Task: estimate the PET-MAD-S 1.6 (machine-learned potential) result for Sr4Pt2Cd6Al7Ga (space group I-42m).
Answer: formation energy from the elements -0.4 eV atom⁻¹

Task: estimate the LDA result for Sr2Pb4O4BrCl3 (space group #1).
Answer: formation energy from the elements -2.1 eV atom⁻¹

Task: estimate the PBEsol result for Ti2PdZn (space group I4/mmm).
Answer: formation energy from the elements -0.4 eV atom⁻¹

Task: estimate the N12 result for Cu4Hg2PbGeS6Se2 (space group #8) (remark: doubtful: it includes the strain energy of another functional's geometry).
Answer: formation energy from the elements -0.2 eV atom⁻¹